First-principles data

Compound	Space group	Functional	Remark	Energy of mixing from NaVO3 and LiVO3 in the C2/c structure [meV/atom]
NaLiV2O6	C2/c	MACE-MPA-0 (machine-learned potential)	doubtful: the cell and its end members may not have kept one structure	0.668